Calculated properties

RbEu₂I₅ (No. 14) by r2SCAN+rVV10 → formation energy -1.85 eV/atom
Mn₂Pt₆B (No. 225) by r²SCAN → Bader partial charge averaged over Mn sites 1.14 e, Bader partial charge averaged over Pt sites -0.47 e, Bader partial charge averaged over B sites 0.53 e
CdAl₄O₇ (No. 15) by r2SCAN + SOC → spin-splitting energy ΔE (VB) 0.00 meV, linear spin-splitting coefficient for holes 0.00 eV Å, spin-splitting energy ΔE (CB) 0.00 meV, coefficient α of the linear-in-k spin splitting in the conduction band 0.00 eV Å
Nb₃Ge (No. 86) by r²SCAN → Bader partial charge averaged over Nb sites 0.49 e, Bader partial charge averaged over Ge sites -1.47 e
Y6Ru2Al (Immm) by r²SCAN → 4d-projected electron count per Y site in the occupied bands 2.0, E_F-referenced center of mass of the occupied Y 4d partial DOS -1.57 eV, 4d-projected electron count per Ru site in the occupied bands 7.6, E_F-referenced center of mass of the occupied Ru 4d partial DOS -1.98 eV, 3p-projected electron count per Al site in the occupied bands 2.5, E_F-referenced center of mass of the occupied Al 3p partial DOS -1.65 eV
Zr₄SnSbN₂ (No. 187) by r²SCAN → imaginary part of the interband dielectric function at 3 eV 14, imaginary part of the interband dielectric function at 5 eV 7.3
Y2PdCu (P21/m) by r²SCAN → avg. Bader vol. (Y) 17.0 Å3, avg. Bader vol. (Pd) 29.6 Å3, avg. Bader vol. (Cu) 24.3 Å3
Cu₅Se₂S₂ (No. 8) by r²SCAN → ρλ figure of merit along the worst transport axis 40.6 ×10⁻¹⁶ Ω m²